Calculated properties

| formula | symmetry | case | theory | remark | result |
|---|---|---|---|---|---|
| La3Al4B12 | I4/mmm, #139 | - | GGA-PBE | - | ΔHf -0.46 eV atom⁻¹ |
| Ba6Mn2PdTe3O18 | P-3m1, #164 | transition: Néel | r2SCAN+U linear response, Monte Carlo | - | T_N (linear response) 70 K |
| Rb2PbF6 | P-3m1, #164 | - | r2SCAN+rVV10 | - | ΔHf -2.68 eV atom⁻¹ |
| LaFeRh4 | Cmmm, #65 | - | GGA-PBE | - | ΔHf -0.28 eV atom⁻¹ |
| TiNiAs | P-62m, #189 | - | r²SCAN | - | magnetization M 0.00 μB/atom |
| Sr2InTaO6 | C2/m, #12 | - | r²SCAN | - | ΔHf -2.97 eV atom⁻¹ |
| BeCoO2 | Pna21, #33 | - | r2SCAN+U | - | calculated minimum vertical gap between the valence and conduction bands 3.61 eV |
| LaYOs4Si4 | P4/nmm | - | r²SCAN | - | magnetization M 0.00 μB/atom |
| CsLiCl2 | P4/nmm, #129 | - | optB86b-vdW | - | magnetization M 0.00 μB/atom |
| Li3AlP2 | Ibam, #72 | - | LAK | - | magnetization M 0.00 μB/atom |
| LiCo3CrS5 | R-3m, #166 | - | r²SCAN | - | calculated bandgap energy 0.28 eV |
| Ba3Ta2O8 | R-3m, #166 | - | GGA-PBE | - | atomic volume 18.0 Å³/atom |
| TlNiCl3 | P63/mmc | - | r²SCAN | - | density 5.13 g/cm3; decomposition energy (negative if stable) -16 meV per atom; cohesive energy 3.26 eV atom⁻¹ |
| Cs2TlCeI6 | Fm-3m, #225 | - | r2SCAN+U | the magnetic order is undecided | magnetization M 0.10 μB/atom |
| RbGaSnTe4 | I222, #23 | no spin | r2SCAN+rVV10 | - | density 4.82 g/cm3; cohesive energy 3.04 eV atom⁻¹ |
| LiBa2Ag3S4 | P-4m2, #115 | - | r2SCAN+rVV10 | - | ΔHf -1.25 eV atom⁻¹ |